DFT results

With PBE, we obtain for Co2PtPd (P4/mmm) a DOS within ~0.2 eV of E_F of 1.198 states/eV per atom, an average v_F of 3.144 10⁵ m/s, a spin polarisation near the Fermi level of -71.94 %, a highest spin moment of any atom of 1.915 μ_B, a direction-averaged Drude plasma frequency of 6.483 eV and a Drude plasma frequency for light polarized in the basal plane of 6.695 eV.
With PBE+D3(BJ), we obtain for Sn3S2Se4 (C2/m) an a of 6.550 Å, a unit-cell edge length b of 11.34 Å, a c-axis lattice parameter of 5.962 Å, a density of 5.518 g/cc, a ⟨d_NN⟩ of 2.649 Å and an angle β between the conventional lattice vectors a and c of 90.25 °.